C2H6* → 2 CH3* on Mo(111)
functional: optB88-vdW//rev-vdW-DF2
remark: not checked against measurements
reaction energy (each species adsorbed separately): -0.32 eV